DFT results

1. V4CoOs3 (Im-3m): DFT-LDA theoretical VBM–CBM gap 0.00 eV
2. InSe<sub>3</sub>Y<sub>4</sub>(100) slab (I4/mmm), 8.7-Å-thick slab: HSE theoretical VBM–CBM gap 0.00 eV
3. K<sub>2</sub>PbSSe(010) slab (P2<sub>1</sub>/m), 8.6-Å-thick slab: HISS theoretical VBM–CBM gap 2.84 eV
4. CFLaN<sub>2</sub>(110) slab (P2<sub>1</sub>/m), 6.3-Å-thick slab: HISS (remark: doubtful: the cells may differ in a second way, such as a distortion that only some of them made, so their differences needn't come from the stated change) theoretical VBM–CBM gap 5.35 eV
5. O<sub>3</sub>Pb<sub>2</sub>(001) slab (Pnma), 11.7-Å-thick slab: r²SCAN+rVV10 (remark: doubtful: the cells may differ in a second way, such as a distortion that only some of them made, so their differences needn't come from the stated change) theoretical VBM–CBM gap 1.14 eV
6. HoFe2B2 (I4/mmm), (100) surface, 3.6 Å film: GGA-PBEsol theoretical VBM–CBM gap 0.00 eV
7. AsBa<sub>2</sub>OPZn<sub>2</sub> (Cm): HSE theoretical VBM–CBM gap 1.59 eV
8. Ca3Mg4Y2 (P-3m1), (11-20) surface, 11.0 Å film: r²SCAN+SOC theoretical VBM–CBM gap 0.00 eV
9. CuNiTe, thin film exposing the (001) face, ~12 Å thick, indexed on the ordered crystal's axes: HSE theoretical VBM–CBM gap 0.00 eV
10. Ge<sub>3</sub>SeSn<sub>2</sub>Te<sub>4</sub> (Imm2): DFT-LDA theoretical VBM–CBM gap 0.00 eV
11. CaCo<sub>2</sub>Ga<sub>4</sub>Mg<sub>2</sub>Sr (P4/mmm): HISS theoretical VBM–CBM gap 0.00 eV
12. Br<sub>5</sub>Cs<sub>2</sub>MoO(100) slab (I4mm), 15.0-Å-thick slab: r²SCAN+D3(BJ) theoretical VBM–CBM gap 1.37 eV
13. In3Ga2P4Sb (Cm): HSE theoretical VBM–CBM gap 1.07 eV
14. H<sub>6</sub>Li<sub>2</sub>Pt(111) slab (Fm-3m), 7.6-Å-thick slab: TASK theoretical VBM–CBM gap 4.63 eV
15. CaF<sub>6</sub>Ti(100) slab (C2/m), 12.3-Å-thick slab: DFT-LDA theoretical VBM–CBM gap 4.63 eV
16. CGaNb<sub>2</sub> MAX phase (P6<sub>3</sub>/mmc): optB88-vdW theoretical VBM–CBM gap 0.00 eV
17. AgGaMg<sub>2</sub>S<sub>4</sub>(100) slab (I-42m), 5.7-Å-thick slab: HSE theoretical VBM–CBM gap 2.74 eV
18. CuLaMg(10-10) slab (P-62m), 6.6-Å-thick slab: HSE theoretical VBM–CBM gap 0.00 eV
19. Pt2STe3 (C2/m): HSE06+D3(BJ) theoretical VBM–CBM gap 0.00 eV
20. CaGaInPd<sub>2</sub> (P4/nmm): HSEsol theoretical VBM–CBM gap 0.00 eV
21. chalcopyrite AlAs<sub>2</sub>Ga(110) slab, 18.0-Å-thick slab: HSE theoretical VBM–CBM gap 1.55 eV
22. PtNi2Cu3 (Cm), (010) surface, 7.8 Å film: vdW-DF-C09 theoretical VBM–CBM gap 0.00 eV
23. Au<sub>2</sub>Pd<sub>3</sub>Sn<sub>2</sub>(001) slab (C2/m), 13.0-Å-thick slab: GGA-PBEsol theoretical VBM–CBM gap 0.00 eV
24. Al<sub>4</sub>BaPt<sub>4</sub>, thin film exposing the (101) face, thickness t ≈ 8 Å (ordered-cell indices), Zn substitution at the outermost Al sites: GGA-PBEsol theoretical VBM–CBM gap 0.00 eV